DFT results

| crystal | space group | system | theory | result | observed |
|---|---|---|---|---|---|
| hexagonal ZnTe | No. 186 | with +0.8% equibiaxial strain applied parallel to (0001) | PBE | a-axis length 4.395 angstrom; c-axis length 7.143 angstrom | unstrained ZnTe (hexagonal high-temperature form, P63mc): a = 4.31, c = 7.09 Å (high-temperature form, above 430 C) |
| PbCdS2 | No. 31 | - | PBEsol | a-axis length 3.874 angstrom; b 7.093 angstrom; c-axis length 6.877 angstrom; ρ 6.744 g/cc; mean NN distance 2.693 angstrom; minimum nearest-neighbour distance 2.636 angstrom | - |
| Sc3GaN4 | No. 65 | - | LDA | a-axis length 6.123 angstrom; b 8.859 angstrom; c-axis length 3.093 angstrom; ρ 5.159 g/cc; mean NN distance 2.162 angstrom; average distance from Ga to its 6 nearest neighbors 2.175 angstrom | - |
| Sn3CGe2 | No. 22 | - | PBEsol | a-axis length 5.729 angstrom; b 5.731 angstrom; c-axis length 17.42 angstrom; ρ 5.962 g/cc; mean NN distance 2.453 angstrom; average distance from Sn to its 4 nearest neighbors 2.499 angstrom | - |